We ran r²SCAN on Hf1 Mn1 Ni6 [P4/mmm] and found that its Hf 5d PDOS at EF (states/eV/Hf atom) is 0.19, its Mn 3d PDOS at EF (states/eV/Mn atom) is 0.20 and its Ni 3d PDOS at EF (states/eV/Ni atom) is 0.57.
When Sb2 Y1 [Cmce] is calculated with r2SCAN+rVV10, the Y 4d PDOS at EF (states/eV/Y atom) is 0.15, the Sb 5s PDOS at EF (states/eV/Sb atom) is 0.023 and the Sb 5p PDOS at EF (states/eV/Sb atom) is 0.26.
We ran r²SCAN on Cu1 Ir1 Rh1 [P4/nmm] and found that its Rh 4d PDOS at EF (states/eV/Rh atom) is 1.18, its Ir 5d PDOS at EF (states/eV/Ir atom) is 0.86 and its Cu 3d PDOS at EF (states/eV/Cu atom) is 0.24.
When Fe2 Pd4 Pt1 [Immm] is calculated with r²SCAN, the Fe 3d PDOS at EF (states/eV/Fe atom) is 0.82, the Pd 4d PDOS at EF (states/eV/Pd atom) is 0.36 and the Pt 5d PDOS at EF (states/eV/Pt atom) is 0.40.
We ran r2SCAN+rVV10 on F5 O2 Ru1 [Immm] and found that its Ru 4d PDOS at EF (states/eV/Ru atom) is 0.072, its O 2p PDOS at EF (states/eV/O atom) is 1.31 and its F 2p PDOS at EF (states/eV/F atom) is 0.007.
When Gd2 Ir1 Pb1 [P4/mmm] is calculated with r²SCAN, the Gd 5d PDOS at EF (states/eV/Gd atom) is 0.44, the Gd 4f PDOS at EF (states/eV/Gd atom) is 0.024, the Ir 5d PDOS at EF (states/eV/Ir atom) is 0.47, the Pb 6s PDOS at EF (states/eV/Pb atom) is 0.028 and the Pb 6p PDOS at EF (states/eV/Pb atom) is 0.24.
We ran r²SCAN on Sc3 Se1 Te1 [P21/m] and found that its Sc 3d PDOS at EF (states/eV/Sc atom) is 0.87, its Te 5s PDOS at EF (states/eV/Te atom) is 0.007, its Te 5p PDOS at EF (states/eV/Te atom) is 0.043 and its Se 4p PDOS at EF (states/eV/Se atom) is 0.032.
When C1 Hf3 Ir1 [Cmcm] is calculated with r²SCAN, the Hf 5d PDOS at EF (states/eV/Hf atom) is 0.89, the Ir 5d PDOS at EF (states/eV/Ir atom) is 0.43 and the C 2p PDOS at EF (states/eV/C atom) is 0.13.
We ran r²SCAN on Co1 Si3 Y1 [I4mm] and found that its Y 4d PDOS at EF (states/eV/Y atom) is 0.21, its Co 3d PDOS at EF (states/eV/Co atom) is 0.40 and its Si 3p PDOS at EF (states/eV/Si atom) is 0.19.
We ran r²SCAN on B2 Os2 Th1 [Fddd] and found that its Th 6d PDOS at EF (states/eV/Th atom) is 0.37, its Th 5f PDOS at EF (states/eV/Th atom) is 0.14, its Os 5d PDOS at EF (states/eV/Os atom) is 0.28 and its B 2p PDOS at EF (states/eV/B atom) is 0.086.
When Y11Pd4Al9 [Cmmm] is calculated with r²SCAN, the Y 4d PDOS at EF (states/eV/Y atom) is 0.61, the Pd 4d PDOS at EF (states/eV/Pd atom) is 0.10 and the Al 3p PDOS at EF (states/eV/Al atom) is 0.29.
We ran r2SCAN+rVV10 on PdRhTe6 [R-3] and found that its Pd 4d PDOS at EF (states/eV/Pd atom) is 0.34, its Rh 4d PDOS at EF (states/eV/Rh atom) is 0.51, its Te 5s PDOS at EF (states/eV/Te atom) is 0.034 and its Te 5p PDOS at EF (states/eV/Te atom) is 0.51.
When Fe2 Pd1 Pt8 [C2/m] is calculated with r²SCAN, the Fe 3d PDOS at EF (states/eV/Fe atom) is 0.55, the Pd 4d PDOS at EF (states/eV/Pd atom) is 0.66 and the Pt 5d PDOS at EF (states/eV/Pt atom) is 0.69.
We ran r2SCAN+U on double perovskite Sr2CuOsO6 and found that its Sr 4d PDOS at EF (states/eV/Sr atom) is 0.064, its Cu 3d PDOS at EF (states/eV/Cu atom) is 0.11, its Os 5d PDOS at EF (states/eV/Os atom) is 1.82 and its O 2p PDOS at EF (states/eV/O atom) is 0.34.
When Co1 Ge2 Zr6 [P-62m] is calculated with r²SCAN, the Zr 4d PDOS at EF (states/eV/Zr atom) is 1.22, the Co 3d PDOS at EF (states/eV/Co atom) is 0.99, the Ge 4s PDOS at EF (states/eV/Ge atom) is 0.014 and the Ge 4p PDOS at EF (states/eV/Ge atom) is 0.29.
We ran r²SCAN on La3 Pd4 [R-3] and found that its La 5d PDOS at EF (states/eV/La atom) is 0.87, its La 4f PDOS at EF (states/eV/La atom) is 0.083 and its Pd 4d PDOS at EF (states/eV/Pd atom) is 0.10.